Calculated properties

1. Ta$_2$SiS$_2$ (R$\bar{3}$m), nanosheet, thickness 1 layer: PBE+D3(BJ) mean density of states in a window of roughly ±0.2 eV centred on E$_F$ 0.348 states/eV per atom
2. (10$\bar{1}$0)-oriented Ti$_4$Al$_2$CN surface (P$\bar{3}$m1), slab thickness = 5.2 Å: PBEsol mean density of states in a window of roughly ±0.2 eV centred on E$_F$ 0.807 states/eV per atom
3. HfTiS$_2$Se$_2$ (Pm), nanosheet, N = 2 layers: RPBE (remark: doubtful) mean density of states in a window of roughly ±0.2 eV centred on E$_F$ 0.075 states/eV per atom
4. (100)-oriented Co$_3$Ag surface (Pmmn), slab thickness = 8.2 Å: LDA (VWN) mean density of states in a window of roughly ±0.2 eV centred on E$_F$ 1.177 states/eV per atom, electron spin polarization in an energy window around E$_F$ -73.32 %, highest spin moment of any atom 1.777 μ_B
5. PtNiGe2 (P21/m), (010) surface, 5.5 Å film: PBE mean density of states in a window of roughly ±0.2 eV centred on E$_F$ 0.558 states/eV per atom
6. (10$\bar{1}$1)-oriented 3R-calcium disilicide surface (R$\bar{3}$m), slab thickness = 16.1 Å: r2SCAN mean density of states in a window of roughly ±0.2 eV centred on E$_F$ 0.321 states/eV per atom
7. ZrTi4N5 (I4/m), (001) surface, 8.7 Å film: PBE mean density of states in a window of roughly ±0.2 eV centred on E$_F$ 0.477 states/eV per atom
8. Cu$_3$Sn (P6$_3$/mmc): PBE mean density of states in a window of roughly ±0.2 eV centred on E$_F$ 0.266 states/eV per atom
9. (110)-oriented palladium surface (Fm$\bar{3}$m), slab thickness = 16.4 Å: r2SCAN mean density of states in a window of roughly ±0.2 eV centred on E$_F$ 2.051 states/eV per atom
10. TiNiSi2 (Pmmn), (001) surface, 9.7 Å film: RPBE mean density of states in a window of roughly ±0.2 eV centred on E$_F$ 0.708 states/eV per atom
11. 2H-tantalum disulphide: SCAN mean density of states in a window of roughly ±0.2 eV centred on E$_F$ 0.721 states/eV per atom
12. B1 tantalum(IV) carbide: WC mean density of states in a window of roughly ±0.2 eV centred on E$_F$ 0.313 states/eV per atom, average band velocity magnitude at E$_F$ 9.594 10⁵ m/s
13. (0001)-oriented C40 tantalum disilicide surface (P6$_4$22), slab thickness = 8.7 Å: r²SCAN+rVV10 mean density of states in a window of roughly ±0.2 eV centred on E$_F$ 0.666 states/eV per atom
14. (11$\bar{2}$0)-oriented WC-type molybdenum monophosphide surface, slab thickness = 8.0 Å: PBEsol mean density of states in a window of roughly ±0.2 eV centred on E$_F$ 0.889 states/eV per atom
15. PdSe2 (Pa-3), (110) surface, 8.8 Å film: PBE mean density of states in a window of roughly ±0.2 eV centred on E$_F$ 0.571 states/eV per atom
16. (111)-oriented L12 TiPt$_3$ surface, slab thickness = 11.3 Å: r2SCAN mean density of states in a window of roughly ±0.2 eV centred on E$_F$ 0.431 states/eV per atom